Computed values

With DFT (LDA), we obtain for Ta2NbGe6 (C222) a density of states within about 0.4 eV of the Fermi energy of 0.350 states/eV per atom.
With vdW-DF-cx, we obtain for HfZr5N6 (P-6m2) a density of states within about 0.4 eV of the Fermi energy of 0.276 states/eV per atom.
With AM05, we obtain for Ca2CdGe (Fmmm) a density of states within about 0.4 eV of the Fermi energy of 0.401 states/eV per atom.
Calculations on Cl substituting for S (5-fold site) in LiScTaS4 (P2/m) (6.25% Cl) with rev-vdW-DF2 yield a density of states within about 0.4 eV of the Fermi energy of 0.248 states/eV per atom.
With DFT-PBE, we obtain for ordered Hf0.5Ti0.5C (R-3m) a density of states within about 0.4 eV of the Fermi energy of 0.161 states/eV per atom.
Calculations on ThSc3As4 (Pm-3m) with DFT-r2SCAN yield a density of states within about 0.4 eV of the Fermi energy of 0.275 states/eV per atom.
Calculations on MgCo6Si5Ge (P-6m2) with DFT (LDA) yield a density of states within about 0.4 eV of the Fermi energy of 0.498 states/eV per atom.
Calculations on ZrCuSi2 (P4/nmm) with DFT (LDA) (remark: doubtful) yield a density of states within about 0.4 eV of the Fermi energy of 0.343 states/eV per atom.
With DFT-PBE, we obtain for Zr4PtPd3SiGe3 (Pm) a density of states within about 0.4 eV of the Fermi energy of 0.324 states/eV per atom and a mixing energy relative to Zr4PtPd3Si4 and Zr4PtPd3Ge4 in the Pm structure of -0.287 meV atom⁻¹.
Calculations on MnFe2Co2 (Imm2) with DFT-PBEsol (remark: doubtful) yield a density of states within about 0.4 eV of the Fermi energy of 1.521 states/eV per atom, a spin polarisation of the electronic states near the Fermi level of 0.91 % and a largest local magnetic moment (spin contribution) of 1.606 μ_B.
Calculations on a neutral Ni-on-Co antisite defect (site 2 of 2) in Co4NiSi10 (P-1) (periodic cell with 30 atoms) with DFT (LDA) yield a density of states within about 0.4 eV of the Fermi energy of 0.264 states/eV per atom.
Calculations on BaSrRuO4 (I4mm) with DFT-r2SCAN yield a density of states within about 0.4 eV of the Fermi energy of 0.499 states/eV per atom.
Calculations on CrTaC2 (P-6) with DFT-PBE yield a density of states within about 0.4 eV of the Fermi energy of 0.462 states/eV per atom.
With WC, we obtain for SrHg (Pm-3m) a density of states within about 0.4 eV of the Fermi energy of 0.619 states/eV per atom.
Calculations on SnPb3Ge4Si4 (P1) with DFT-PBEsol yield a density of states within about 0.4 eV of the Fermi energy of 0.270 states/eV per atom and a mixing energy relative to SnGeSi and PbGeSi in the Ima2 structure of 8.918 meV atom⁻¹.
With AM05, we obtain for ordered SnSi1.5Ge0.5C2 (Cm) a density of states within about 0.4 eV of the Fermi energy of 0.103 states/eV per atom.